orthorhombic NiSi [Pnma], P interstitial defect, P pushes one Ni aside and takes its lattice position, P2 atmosphere at 1 bar, barring compound formation; RPBE on rescaled r2SCAN geometries (remark: not checked against measurements); common logarithm of the equilibrium P-to-host atom ratio in solid solution at 100 °C: -30.8; common logarithm of the equilibrium P-to-host atom ratio in solid solution at 400 °C: -19.3; common logarithm of the equilibrium P-to-host atom ratio in solid solution at 800 °C: -13.9
cubic Mo [Im-3m], P interstitial defect, at 1 bar P2, assuming no compound formation; r2SCAN+rVV10 on rescaled r2SCAN geometries (remark: not checked against measurements); common logarithm of the equilibrium P-to-host atom ratio in solid solution at 100 °C: -43.7; common logarithm of the equilibrium P-to-host atom ratio in solid solution at 400 °C: -26.3; common logarithm of the equilibrium P-to-host atom ratio in solid solution at 800 °C: -18.2
hexagonal Ru [P6_3/mmc], bound vacancy–phosphorus pair, equilibrated vacancies, P_PH3 = P_H2 = 1 bar, provided no compound phase forms; PBEsol on rescaled r2SCAN geometries (remark: not checked against measurements; beyond the dilute limit, so only a formal value); common logarithm of the equilibrium P-to-host atom ratio in solid solution at 100 °C: 2.1; common logarithm of the equilibrium P-to-host atom ratio in solid solution at 400 °C: 2.1; common logarithm of the equilibrium P-to-host atom ratio in solid solution at 800 °C: 2.2
IrAl [Pm-3m], interstitial P, under 1 bar of P2, if no compound forms; PBEsol on rescaled r2SCAN geometries (remark: not checked against measurements; the real crystal is probably full of vacancies, unlike this ideal one; the small cell strains the interstitial, raising its energy); common logarithm of the equilibrium P-to-host atom ratio in solid solution at 100 °C: -75.9; common logarithm of the equilibrium P-to-host atom ratio in solid solution at 400 °C: -44.0; common logarithm of the equilibrium P-to-host atom ratio in solid solution at 800 °C: -29.1
W [Im-3m], P trapped at a vacancy, vacancies in equilibrium, under 1 bar each of PH3 and H2, if no compound forms; r2SCAN (remark: not checked against measurements); common logarithm of the equilibrium P-to-host atom ratio in solid solution at 100 °C: -16.8; common logarithm of the equilibrium P-to-host atom ratio in solid solution at 400 °C: -8.5; common logarithm of the equilibrium P-to-host atom ratio in solid solution at 800 °C: -4.5
cubic Rh [Fm-3m], P interstitial defect, in equilibrium with PH3 and H2 at 1 bar each, compound phases excluded; r2SCAN (remark: not checked against measurements); common logarithm of the equilibrium P-to-host atom ratio in solid solution at 100 °C: -8.8; common logarithm of the equilibrium P-to-host atom ratio in solid solution at 400 °C: -4.7; common logarithm of the equilibrium P-to-host atom ratio in solid solution at 800 °C: -2.7
tetragonal TiAl [P4/mmm], P interstitial defect, in equilibrium with PH3 and H2 at 1 bar each, compound phases excluded; r2SCAN+rVV10 on rescaled r2SCAN geometries (remark: not checked against measurements; run without spin, though r2SCAN would give the crystal moments); common logarithm of the equilibrium P-to-host atom ratio in solid solution at 100 °C: -9.8; common logarithm of the equilibrium P-to-host atom ratio in solid solution at 400 °C: -5.4; common logarithm of the equilibrium P-to-host atom ratio in solid solution at 800 °C: -3.2